ordered Cd0.2Zn0.8Se(11-20) surface (R3m, rhombohedral), 6.2 Å thick layer | PET-OMat-S (machine-learned potential) | surface energy 0.30 J/m²
HfSiO4 (I41/amd), (110) surface, 6.9 Å film | DFT-LDA | mean distance to the nearest neighbour 1.709 Å | distance between the film's outermost nuclei 6.475 Å | shortest distance between two atoms 1.618 Å
NaCl-type hafnium(IV) carbide | optB88-vdW | density of states within about 0.4 eV of the Fermi level 0.143 states/eV per atom
PdNiGe2 (Pmn21), (100) surface, 5.3 Å film | PBE+rVV10L (remark: doubtful: it includes the strain energy of another functional's geometry) | surface energy 1.39 J/m²
CdZnNF (P3m1) | SevenNet-0 (machine-learned potential) | bulk modulus 35 GPa
GaAl2PAs2 (P3m1), (11-20) surface, 5.9 Å film | PBE0@PBE | electron affinity 4.51 eV
ordered Sn0.125Ge0.625Si0.25 (P3m1, trigonal), neutral germanium vacancy (site 4 of 5), 32-atom simulation cell | LAK | density of states within about 0.4 eV of the Fermi level 0.184 states/eV per atom
AuTlI4 (P21/c) | DFT (PBE) (remark: doubtful: it includes the strain energy of another functional's geometry) | formation energy -0.38 eV per atom
CoPdNi2 (C2/m), (010) surface, 3.9 Å film | EAM (force field) | surface energy 1.98 J/m²
PdPtGe2 (Pmn21, orthorhombic) | DFT (PBEsol) | density 11.59 g/cm³ | mean distance to the nearest neighbour 2.484 Å | lattice constant a 3.649 Å | lattice constant b 5.717 Å | lattice constant c 6.137 Å | mean distance from Pt to its 10 nearest neighbours 2.726 Å
Ti2CN (Pmmn, orthorhombic) | r2SCAN meta-GGA | lattice constant a 3.023 Å | lattice constant b 4.270 Å | lattice constant c 6.069 Å
cubic antiperovskite lithium oxide bromide, neutral oxygen vacancy, 40-atom simulation cell | DFT-LDA | computed widest gap near the Fermi level 2.692 eV | computed gap between filled and empty levels 1.048 eV
hexagonal GaTe (P63/mmc), sheet, 1 layer | PBE+D3+SOC | electron affinity 3.79 eV
Ga3AlN3P(010) surface (Cm, monoclinic), 6.7 Å thick layer | r2SCAN meta-GGA | surface energy 0.92 J/m²
double perovskite Ba2NaOsO6, neutral barium vacancy, pure-element reservoirs, 30-atom supercell | r2SCAN meta-GGA (remark: doubtful: it includes the strain energy of another functional's geometry) | formation energy 6.84 eV
CuZr2Sb3 (P-4m2, tetragonal), neutral antimony vacancy (8-fold site), 24-atom simulation cell | DFT (PBEsol) | density of states within about 0.4 eV of the Fermi level 0.645 states/eV per atom
TaSe2 (tantalum(IV) selenide) (P63/mmc, hexagonal), bismuth at the selenium position, 1/16 substitution | DFT-LDA (remark: doubtful: it includes the strain energy of another functional's geometry) | substitution energy 1.94 eV
ScAlN2 (R-3m), (10-10) surface, 4.4 Å film | DFT (PBEsol) | ionization potential 3.35 eV
ThCu2Ge2, slab model of the (100) surface, about 8 Å thick, orientation given in the ordered crystal's axes, with gold in place of the outermost copper | DFT (PBEsol) (remark: doubtful) | density of states within about 0.2 eV of the Fermi level 0.519 states/eV per atom
wurtzite mercury(II) selenide(11-20) surface, 8.7 Å thick layer | DFT (PBEsol) | electron affinity 4.68 eV
Ta2Se8I (I422, tetragonal) | DFT (PBEsol) | volume 25.8 Å³ per atom
HfCoGa (P-62m) | DFT (PBEsol) | formation energy -0.61 eV per atom
ordered Ta0.5Nb0.5C (P1, triclinic), molybdenum at the niobium position (site 2 of 3), 1/6 substitution | r2SCAN meta-GGA | substitution energy 1.56 eV
Hf2TaC3(001) surface (I4/mmm, tetragonal), 13.6 Å thick layer | DFT (PBEsol) | mean distance to the nearest neighbour 2.208 Å | distance between the film's outermost nuclei 11.28 Å | shortest distance between two atoms 2.169 Å